tetragonal Cu2GaAlTe4 in I-4
functional: an optimally tuned hybrid (PBE-based, with a spin-orbit correction)
calculated band gap indirectness (E_dir − Eg) from the optimally tuned hybrid: 0.15 eV

monoclinic Bi2Ti4O11 in C2/c
functional: an optimally tuned hybrid (PBE-based, with a spin-orbit correction)
calculated band gap indirectness (E_dir − Eg) from the optimally tuned hybrid: 0.32 eV

tetragonal RbAlTe2 in I4/mcm
functional: an optimally tuned hybrid (PBE-based, with a spin-orbit correction)
calculated band gap indirectness (E_dir − Eg) from the optimally tuned hybrid: 0.42 eV

Bi2Ga4O9 in Pbam
functional: an optimally tuned hybrid (PBE-based, with a spin-orbit correction)
calculated band gap indirectness (E_dir − Eg) from the optimally tuned hybrid: 0.06 eV

hexagonal LuGaO3 in P63cm
functional: an optimally tuned hybrid (PBE-based, with a spin-orbit correction)
calculated band gap indirectness (E_dir − Eg) from the optimally tuned hybrid: 0.03 eV

rhombohedral ZnGaPS in R3m
functional: an optimally tuned hybrid (PBE-based, with a spin-orbit correction)
calculated band gap indirectness (E_dir − Eg) from the optimally tuned hybrid: 0.04 eV

orthorhombic Ba2PtO3 in Immm
functional: an optimally tuned hybrid (PBE-based, with a spin-orbit correction)
calculated band gap indirectness (E_dir − Eg) from the optimally tuned hybrid: 0.10 eV

monoclinic K2Y4Cu4Se9 in C2/m
functional: an optimally tuned hybrid (PBE-based, with a spin-orbit correction)
calculated band gap indirectness (E_dir − Eg) from the optimally tuned hybrid: 0.29 eV

CuTaS3 in Pnma
functional: an optimally tuned hybrid (PBE-based, with a spin-orbit correction)
calculated band gap indirectness (E_dir − Eg) from the optimally tuned hybrid: 0.02 eV

Sr3InP3 in Pnma
functional: an optimally tuned hybrid (PBE-based, with a spin-orbit correction)
calculated band gap indirectness (E_dir − Eg) from the optimally tuned hybrid: 0.00 eV

tetragonal MgCdZn2Se4 in I-4
functional: an optimally tuned hybrid (PBE-based, with a spin-orbit correction)
calculated band gap indirectness (E_dir − Eg) from the optimally tuned hybrid: 0.00 eV

antiperovskite Ca3SbN
functional: an optimally tuned hybrid (PBE-based, with a spin-orbit correction)
calculated band gap indirectness (E_dir − Eg) from the optimally tuned hybrid: 0.00 eV

rhombohedral ordered Mg0.5Hg0.5Te in R3m
functional: an optimally tuned hybrid (PBE-based, with a spin-orbit correction)
calculated band gap indirectness (E_dir − Eg) from the optimally tuned hybrid: 0.00 eV

hexagonal InGaSe3 in P61
functional: an optimally tuned hybrid (PBE-based, with a spin-orbit correction)
calculated band gap indirectness (E_dir − Eg) from the optimally tuned hybrid: 0.00 eV

monoclinic Cd3Ta2O8 in C2/c
functional: an optimally tuned hybrid (PBE-based, with a spin-orbit correction)
calculated band gap indirectness (E_dir − Eg) from the optimally tuned hybrid: 0.06 eV

rhombohedral PbZnIn2O6 in R3
functional: an optimally tuned hybrid (PBE-based, with a spin-orbit correction)
calculated band gap indirectness (E_dir − Eg) from the optimally tuned hybrid: 0.00 eV